Simulation summary

We ran r2SCAN meta-GGA on SrAg$_3$Au [Cmcm] and found that its reflectance dip wavelength is 690 nm and its reflectance at the dip minimum is 64 %. We ran r2SCAN meta-GGA on La2Pt4AuP3 [P-4m2] and found that its reflectance dip wavelength is 670 nm and its reflectance at the dip minimum is 41 %. When HoMg2 [P63/mmc] is calculated with r2SCAN meta-GGA, the reflectance dip wavelength is 560 nm and the reflectance at the dip minimum is 46 %. When Zr$_2$CSe [R3m] is calculated with r2SCAN meta-GGA, the reflectance dip wavelength is 460 nm and the reflectance at the dip minimum is 33 %. We ran r2SCAN meta-GGA on Sr$_2$PdCuGa$_4$ [Amm2] and found that its reflectance dip wavelength is 510 nm and its reflectance at the dip minimum is 43 %. We ran r2SCAN meta-GGA on Sc$_2$AlGe [P2$_1$/m] and found that its reflectance dip wavelength is 740 nm and its reflectance at the dip minimum is 41 %. When CsAuGa2 [Cmcm] is calculated with r2SCAN meta-GGA, the reflectance dip wavelength is 490 nm and the reflectance at the dip minimum is 37 %. We ran r2SCAN meta-GGA on HfNb$_4$In [Cmmm] and found that its reflectance dip wavelength is 430 nm and its reflectance at the dip minimum is 48 %. We ran r2SCAN meta-GGA on Mg$_3$Au$_4$Al$_7$ [C2/m] and found that its reflectance dip wavelength is 600 nm and its reflectance at the dip minimum is 67 %. When Mg$_3$ZrCd$_4$ [P4/mmm] is calculated with r2SCAN meta-GGA, the reflectance dip wavelength is 460 nm and the reflectance at the dip minimum is 56 %. When Ba$_2$IrZn [Amm2] is calculated with r2SCAN meta-GGA, the reflectance dip wavelength is 480 nm and the reflectance at the dip minimum is 46 %. We ran r2SCAN meta-GGA on LaCo$_2$Al [P6$_3$/mmc] and found that its reflectance dip wavelength is 440 nm and its reflectance at the dip minimum is 44 %. When IrCuIn$_4$ [I4/mcm] is calculated with r2SCAN meta-GGA, the reflectance dip wavelength is 490 nm and the reflectance at the dip minimum is 45 %. When ZrRhZn [Cmcm] is calculated with r2SCAN meta-GGA, the reflectance dip wavelength is 500 nm and the reflectance at the dip minimum is 42 %. When Sr2Pt6GeP [Pmmn] is calculated with r2SCAN meta-GGA, the reflectance dip wavelength is 630 nm and the reflectance at the dip minimum is 48 %. We ran r2SCAN meta-GGA on CaNiAsH$_2$ [P6$_3$/mmc] and found that its reflectance dip wavelength is 660 nm and its reflectance at the dip minimum is 34 %. We ran r2SCAN meta-GGA on BaNi$_2$In$_5$ [Immm] and found that its reflectance dip wavelength is 570 nm and its reflectance at the dip minimum is 50 %. We ran r2SCAN meta-GGA on Y$_2$PS [P4/mmm] and found that its reflectance dip wavelength is 630 nm and its reflectance at the dip minimum is 9 %. We ran r2SCAN meta-GGA on Y$_2$GeP [Cmcm] and found that its reflectance dip wavelength is 580 nm and its reflectance at the dip minimum is 33 %. We ran r2SCAN+rVV10 on Mg$_2$ZrN$_2$ [P$\bar{3}$m1] and found that its reflectance dip wavelength is 450 nm and its reflectance at the dip minimum is 16 %. We ran r2SCAN meta-GGA on CaMgRh [P$\bar{6}$2m] and found that its reflectance dip wavelength is 390 nm and its reflectance at the dip minimum is 53 %. When HfCo$_4$Rh [F$\bar{4}$3m] is calculated with r2SCAN meta-GGA, the reflectance dip wavelength is 560 nm and the reflectance at the dip minimum is 53 %. When Ti$_5$Al [P$\bar{6}$2m] is calculated with r2SCAN meta-GGA, the reflectance dip wavelength is 400 nm and the reflectance at the dip minimum is 52 %. When ScOsGe [P$\bar{6}$2m] is calculated with r2SCAN meta-GGA, the reflectance dip wavelength is 500 nm and the reflectance at the dip minimum is 46 %. When MgNi$_2$H$_3$ [Cmce] is calculated with r2SCAN meta-GGA, the reflectance dip wavelength is 610 nm and the reflectance at the dip minimum is 25 %. We ran r2SCAN+rVV10 on HgTl$_2$S [R3m] and found that its reflectance dip wavelength is 410 nm and its reflectance at the dip minimum is 45 %. When Sc$_3$NiPt$_2$ [P$\bar{3}$m1] is calculated with r2SCAN meta-GGA, the reflectance dip wavelength is 450 nm and the reflectance at the dip minimum is 26 %. When PtSnSb [P2/m] is calculated with r2SCAN meta-GGA, the reflectance dip wavelength is 630 nm and the reflectance at the dip minimum is 49 %. We ran r2SCAN meta-GGA on Pd$_3$GeSe [Pmc2$_1$] and found that its reflectance dip wavelength is 520 nm and its reflectance at the dip minimum is 49 %. When Sc5Ni2 [Ibam] is calculated with r2SCAN meta-GGA, the reflectance dip wavelength is 520 nm and the reflectance at the dip minimum is 47 %. We ran r2SCAN meta-GGA on La$_4$CuZn$_3$ [P4/mmm] and found that its reflectance dip wavelength is 660 nm and its reflectance at the dip minimum is 57 %. We ran r2SCAN meta-GGA on A15 Fe and found that its reflectance dip wavelength is 410 nm and its reflectance at the dip minimum is 50 %.